First-principles data

| Formula | Case | Functional | Remark | Result |
|---|---|---|---|---|
| low-density a-InGaZnO4 (ρ = 4.75 g/cm³) | O atom (bonded to 2 Ga and 1 Zn; 3.79 Å from the defect) at interstitial H (charge -1; as a hydroxyl; nearest metals Zn at 2.5 Å, In at 2.8 Å, Ga at 2.9 Å, In at 2.9 Å and Ga at 3.5 Å) | HSE06 on r2SCAN geometries | such values missed their lab check; a learned potential made the glass; it may ionize in a larger cell; metals trap two of the electrons, and in HSE06 such forms are almost never as stable as charge +1; includes a lasting rearrangement of the glass | C_Q (e²qQ/h) of ¹⁷O 5.24 MHz |
| non-crystalline In-Zn oxide of metal composition In:Zn = 1:5 | O atom (bonded to 1 In and 3 Zn; 4.00 Å from the defect) at an O vacancy (charge +2; the missing O was bonded to 2 In and 2 Zn; nearest metals In at 1.8 Å, Zn at 2.2 Å, Zn at 2.5 Å, In at 2.9 Å and Zn at 3.2 Å) | LAK on r2SCAN geometries | such values missed their lab check; a learned potential made the glass | C_Q (e²qQ/h) of ¹⁷O 1.24 MHz |
| amorphous multicomponent oxide with In, Ga and Zn cations in a mole ratio of 1:1:2 | O atom (bonded to 1 In, 1 Ga and 1 Zn; 1.75 Å from the defect) at interstitial H (charge +1; as a hydroxyl; nearest metals Zn at 2.6 Å, In at 2.6 Å, In at 2.8 Å, Zn at 2.8 Å and Ga at 3.0 Å) | r2SCAN | such values missed their lab check; a learned potential made the glass | C_Q (e²qQ/h) of ¹⁷O 3.24 MHz; η_Q 0.89 |
| amorphous In-Zn oxide (In:Zn = 1:3) | O atom (bonded to 4 Zn at 1.95 to 2.10 Å), defect-free, quenched sample 4 | LAK on r2SCAN geometries | such values missed their lab check; a learned potential made the glass | C_Q (e²qQ/h) of ¹⁷O 1.40 MHz |
| amorphous In-Ga-Zn oxide (In:Ga:Zn = 3:1:2) | O atom (bonded to 3 In and 1 Zn; 3.78 Å from the defect) at an O vacancy (charge 0; the missing O was bonded to 2 In, 1 Ga and 1 Zn; nearest metals In at 1.5 Å, In at 1.7 Å, Ga at 2.3 Å, Zn at 2.9 Å and Ga at 3.4 Å) | HSE06 on r2SCAN geometries | such values missed their lab check; a learned potential made the glass; includes a lasting rearrangement of the glass | C_Q (e²qQ/h) of ¹⁷O -1.96 MHz |
| amorphous Ga-Zn oxide (Ga:Zn = 1:2) | O atom (bonded to 3 Zn; to 4 Zn without the defect; 2.11 Å from the defect) at interstitial H (charge -1; as H on metal; nearest metals Ga at 1.5 Å, Zn at 2.2 Å, Zn at 2.3 Å, Zn at 2.9 Å and Zn at 3.4 Å) | HSE06 on r2SCAN geometries | such values missed their lab check; a learned potential made the glass; usually not the lowest form at this charge | C_Q (e²qQ/h) of ¹⁷O 4.28 MHz |
| amorphous multicomponent oxide with In, Ga and Zn cations in a mole ratio of 2:2:1 | O atom (bonded to 2 In, 1 Ga and 1 Zn at 1.92 to 2.35 Å), pristine, quenched model 3 | r2SCAN with semicore states | such values missed their lab check; a learned potential made the glass | C_Q (e²qQ/h) of ¹⁷O -2.90 MHz |
| amorphous In-Ga-Zn oxide (In:Ga:Zn = 3:1:1) | O atom (bonded to 3 In and 1 Ga at 1.87 to 2.20 Å), defect-free, quenched sample 2 | HSE06 on r2SCAN geometries | such values missed their lab check; a learned potential made the glass | C_Q (e²qQ/h) of ¹⁷O 2.56 MHz |